Simulation summary

ordered ZnS0.5Se0.5 [P-4m2, tetragonal], +1.2% axial strain in the [001] direction
functional: PBE
lowest optical-branch frequency at the BZ center (negative for an imaginary mode): 69.94 cm^-1
mean clamped-ion dielectric constant: 6.625
static refractive index n(0) averaged over directions: 2.574

MoNbSi2 [R-3m, rhombohedral]
functional: PBEsol
density of states N(E) averaged over approximately EF ± 0.2 eV: 0.878 states/eV per atom
mean Fermi speed: 3.950 10⁵ m/s

PbPS3, sheet, +4% biaxial strain in its plane
functional: LAK
ionization potential: 6.47 eV

PbZnO2 [P4mm, tetragonal]
functional: rev-vdW-DF2
calculated energy gap: 1.58 eV